First-principles data

rhombohedral BiS2Sb3Te4 in R3m; r2SCAN+D3(BJ); frequency of the lowest Γ-point optical mode (negative values denote imaginary frequencies): 11.02 cm-1
tetragonal Al2FeRh3 in P4/mmm; optPBE-vdW; frequency of the lowest Γ-point optical mode (negative values denote imaginary frequencies): 107.9 cm-1